Computed values

1. rhombohedral Sb2Se2Te (space group R3m, #160), chlorine replacing tellurium, 1 in 7: MACE-MPA-0 (machine-learned potential) (remark: doubtful: it includes the strain energy of another functional's geometry) substitution energy -0.73 eV
2. Fr2TlAlF6 (space group Fm-3m): PET-MAD-S 1.6 (machine-learned potential) volume 19.4 Å³/atom
3. Fe6Ga (space group R-3m), (0001) surface, 17.1 Å film: PBEsol density of states within about 0.2 eV of the Fermi level 1.038 states/eV per atom, largest spin moment on one atom 2.933 μB
4. tetragonal Sc5Ag4Zn (110) (space group P4/mmm, #123), 9.5 Å film: HSE06 work function 3.75 eV
5. monoclinic TiRuO3 (010) (space group P21/m, #11), 11.0 Å film: SOGGA (remark: doubtful: it includes the strain energy of another functional's geometry) surface energy 1.66 J/m2
6. La2Ni4GaSi3 (space group P-4m2), neutral Ni vacancy (site 3 of 3), 30-atom cell: HSE06 density of states within about 0.4 eV of the Fermi level 0.505 states/eV per atom
7. orthorhombic Cu2FeSiSe4 (space group Fmm2, #42), neutral copper on the iron site, 32-atom cell: PBEsol (remark: doubtful: the moment doesn't fit the electron count, so bands are partly filled on this k-mesh) net spin moment of the cell 3.566 μB, largest spin moment on one atom 3.052 μB
8. TiAu8 (space group I4/mmm), Pd substituting for Au (next to 11 Au and 1 Ti), 1 in 24: LDA (remark: doubtful: it includes the strain energy of another functional's geometry) substitution energy -0.31 eV
9. In3N2As (space group P3m1): vdW-DF-cx density of states within about 0.4 eV of the Fermi level 0.142 states/eV per atom
10. orthorhombic BaMnF4 (space group Cmc21, #36), chromium replacing manganese, 1 in 4: PBEsol+DMFT (remark: not the ground state) largest lasting moment of a d shell in the paramagnet 4.922 μB, largest instantaneous moment of a d shell 4.929 μB
11. trigonal Ga6PAs2Sb3 (space group P3m1, #156), neutral hydrogen interstitial defect, 36-atom cell: AM05 (remark: doubtful) net spin moment of the cell 0.440 μB, largest spin moment on one atom 0.107 μB
12. hexagonal ordered Mg0.625Zn0.375 (space group P63/mcm, #193), tin replacing magnesium (8-fold site), 1 in 20: PET-OMat-S (machine-learned potential) substitution energy 0.21 eV
13. orthorhombic Zr3Hf2TiGeSi2 (space group Amm2, #38): PET-MAD-S 1.6 (machine-learned potential) transverse speed of sound in a polycrystal 2.900 km/s, elastic Debye temperature 359.7 K
14. CaPtZn3 (space group Cmcm), (110) surface, 15.4 Å film: HSE06 (remark: doubtful: it includes the strain energy of another functional's geometry) surface energy 0.96 J/m2
15. orthorhombic Sr3Pd2Al9 (space group Immm, #71), tin replacing aluminum (4-fold site), 11.1% Sn: LDA density of states within about 0.4 eV of the Fermi level 0.416 states/eV per atom
16. tetragonal FeSi2 (space group P4/mmm, #123), osmium replacing iron, 1 in 8: PBEsol substitution energy 0.96 eV
17. rhombohedral V2Mo2Al3 (0001) (space group R-3m, #166), 18.4 Å film: AM05 (remark: doubtful: it includes the strain energy of another functional's geometry) surface energy 2.32 J/m2
18. monoclinic Sr6Te5Se (space group C2/m, #12): r2SCAN hole mass (harmonic mean over directions) 0.397 m_e
19. Pt2S3Se (space group Cm), sheet, 1 layer: WC (remark: doubtful: it includes the strain energy of another functional's geometry) formation energy -0.39 eV/atom
20. W2Ga2Al7, (010) film, about 12 Å thick (on the ordered crystal's own axes), with Pb for the outermost Ga: r2SCAN work function 3.90 eV
21. monoclinic AgCu4F8 (space group C2/m, #12), neutral fluorine vacancy defect (site 1 of 3), 26-atom cell: PBEsol (remark: doubtful: the average over energy may be far from the value at the Fermi level itself, and can even change the other way) density of states within about 0.4 eV of the Fermi level 0.393 states/eV per atom, spin polarisation near the Fermi level -81.98 %
22. tetragonal MnFe3 (space group I4/mmm, #139): PBEsol+DMFT largest lasting moment of a d shell in the paramagnet 0.860 μB, largest instantaneous moment of a d shell 2.230 μB, mass enhancement of the quasiparticles 1.968
23. Ba2AgCu (space group P21/m): r2SCAN shortest distance between two atoms 2.750 Å
24. tetragonal SrRh2Zn2 (space group I4/mmm, #139): PBEsol elastic constant C33 144.4 GPa, elastic constant C44 38.03 GPa, Poisson's ratio (Hill average) 0.357, longitudinal speed of sound in a polycrystal 4.339 km/s, transverse speed of sound in a polycrystal 2.048 km/s, elastic Debye temperature 259.3 K